Crystal  Space group  System  Functional  γ_surf [J m-2]
Zn₃Te₂Se(1 3 3̄) surface  Cc  -  r²SCAN+rVV10  0.46
AgZn₂InO₄(1 0 1) surface  I4̄2m  -  r²SCAN  0.91
Mg8Hg7Zn16SnS32  P-42m  (110) surface  r²SCAN  0.42
PbIn₂O₅(1 1 0) surface  Cmcm  -  r²SCAN  0.74